Simulation summary

Compound, Case, Theory, Mean length of its N-Si bonds to the surface (before the kick) [Å], Bader charge on the kicked N atom before the kick [e], Average net atomic charge (Bader) per Si atom bonded to it before the recoil is applied [e]
β-Si3N4(0001) with 6.0 F and 6.0 NH per nm², "recoil ejection of N from the surface, kick along the outward normal to the N atom, which has 3 N-Si bonds to the surface and lies 1.13 Å below the highest atom, 1.50 nm² cell at 0 K", r²SCAN, 1.71, -2.30, 3.13